formula; system; theory; remark; result
bulk SnO₂ (P42/mnm) in which Ta substitutes for 4.17 mol% of the Sn (dopant density 1.1×10²¹ cm⁻³); periodic array of neutral dopants, at the undoped r2SCAN lattice, no spin-orbit coupling; LAK on r2SCAN geometries; the same calculation in HSE06 missed its lab check; "c-axis optical effective mass of the undoped host at the same electron density in the rigid-band approximation 0.358 m_e; free-carrier optical mass for light polarized perpendicular to c (rigid-band host, equal electron concentration) 0.439 m_e"
heavily phosphorus-doped Si₃Ge (P-4m2, doping concentration 2.5 × 10²⁰ cm⁻³, 0.694% of the Si sublattice); ordered alloy, periodic array of neutral dopants, site beside 4 Si, at the undoped r2SCAN lattice, site symmetry -42m, no spin-orbit coupling; TASK on r2SCAN geometries; "the same calculation in HSE06 missed its lab check; another form is close in energy, and other methods may prefer it"; "c-axis optical effective mass of the undoped host at the same electron density in the rigid-band approximation 0.321 m_e; free-carrier optical mass for light polarized perpendicular to c (rigid-band host, equal electron concentration) 0.557 m_e"
Ga-site-doped InGaZnO₄ (R3m, Ta/(Ta + Ga) = 6.25 at.%, N_Ta = 7.7×10²⁰ cm⁻³); crystal with Ga and Zn in separate layers, periodic array of neutral dopants, at the undoped r2SCAN lattice, no spin-orbit coupling; TASK on r2SCAN geometries; the same calculation in HSE06 missed its lab check; "c-axis optical effective mass of the undoped host at the same electron density in the rigid-band approximation 0.655 m_e; free-carrier optical mass for light polarized perpendicular to c (rigid-band host, equal electron concentration) 0.456 m_e"
GaN (P63mc) with Zn on 2.78% of the Ga sites (1.2×10²¹ cm⁻³); periodic array of neutral dopants, at the undoped r2SCAN lattice, no spin-orbit coupling; TASK on r2SCAN geometries; the same calculation in HSE06 missed its lab check; "m*_opt along c (rigid-band model of the undoped host at the same hole density) 1.40 m_e; optical (conductivity) effective mass of holes normal to the c axis (undoped host, RBA, same carrier density) 1.39 m_e"
Nb-substituted InGaZnO₄ (R3m, 25% of the Zn sublattice, 3.1×10²¹ cm⁻³); crystal with Ga and Zn in separate layers, periodic array of neutral dopants, at the undoped r2SCAN lattice, no spin-orbit coupling; TASK on r2SCAN geometries; the same calculation in HSE06 missed its lab check; "c-axis optical effective mass of the undoped host at the same electron density in the rigid-band approximation 1.07 m_e; free-carrier optical mass for light polarized perpendicular to c (rigid-band host, equal electron concentration) 0.549 m_e"